Zn2H3(BF4) (C2); HSE06+D3; enthalpy of formation: -1.50 eV atom⁻¹
PbBrCl (P21/m), temperature: 300; self-consistent phonons (a learned potential corrected by r2SCAN, on DFT's structure as the potential relaxed it when warm); temperature above which the structure is dynamically stable by SCPH with a machine-learning potential corrected to r2SCAN: 0.0 K
RbK(N3)2 (P4/nbm); DFT (r2SCAN); crystal density: 2.48 g/cc; energy above the convex hull of competing phases: 1 meV per atom; cohesive energy of the solid: 3.98 eV atom⁻¹
Cs2Ti3O7 (P-421m); r2SCAN+rVV10; enthalpy of formation: -3.01 eV atom⁻¹
TlOBr (R-3m); r2SCAN+rVV10, averaged at 300 K; average hole effective mass: 3.225 m_0
TiNb2B2 (P4/mbm); DFT (r2SCAN); enthalpy of formation: -0.72 eV atom⁻¹
TaNiB2 (Pnma); DFT (PBEsol); fully quasi-harmonic average linear thermal expansivity at 300 K using the PBEsol functional: 6.3 ppm/K; fraction of the positive thermal expansion canceled by negative-Grüneisen modes at 300 K (PBEsol): 0.0 %
RbAlF4 (Amm2); DFT (r2SCAN); crystal density: 3.52 g/cc; energy above the convex hull of competing phases: 31 meV per atom; cohesive energy of the solid: 4.93 eV atom⁻¹
Li2CoRhO4 (P2/m); DFT (PBEsol); magnetic moment: 0.00 Bohr magnetons per atom
BaPdPtO4 (Pnma); DFT (r2SCAN); enthalpy of formation: -1.37 eV atom⁻¹
Tl2SeBr4Cl2 (I4/mmm); r2SCAN+rVV10; highest hole effective mass in any crystal direction: 3.67 m_0; splitting between the top two valence bands at the VBM: 0.22 eV; smallest splitting between the lowest and next conduction bands near the conduction band minimum: 1.14 eV; minimum splitting between the top two valence bands near the VBM: 0.00 eV; energy of the lowest opposite-spin conduction state above the conduction band minimum: 0.00 eV; abs(Ev↑ − Ev↓): 0.00 eV
BaYCuAs2 (R3m); DFT (r2SCAN); crystal density: 5.83 g/cc; energy above the convex hull of competing phases: 32 meV per atom; cohesive energy of the solid: 4.40 eV atom⁻¹; electronic DOS g(EF): 0.09 per eV per atom